First-principles data

ordered Si$_{0.5}$Sn$_{0.5}$ in P6$_{3}$mc, -1% (0001) biaxial strain by PBEsol → volume 26.5 Å3/atom
ordered Li$_{0.5}$Na$_{0.5}$Al$_{0.5}$Ga$_{0.5}$S$_{2}$ in I$\bar{4}$ by PBEsol → harmonic mean of the directional hole effective masses 0.696 m0, arithmetic mean of the Voigt and Reuss shear moduli 15.02 GPa, modulus of elasticity (Hill average) 40.20 GPa, second-order elastic constant C$_{11}$ 71.91 GPa, second-order elastic constant C$_{12}$ 29.41 GPa, second-order elastic constant C$_{13}$ 37.21 GPa
InNiCoMn in F$\bar{4}$3m by PBEsol+DMFT → maximum PM-phase persistent d-shell moment 3.639 μ_B, largest instantaneous d-shell magnetic moment 3.776 μ_B
Ba3GeO5 in P-43m by r2SCAN+D3(BJ)-ATM → calculated lowest direct band-gap energy E$_{dir}$ 2.925 eV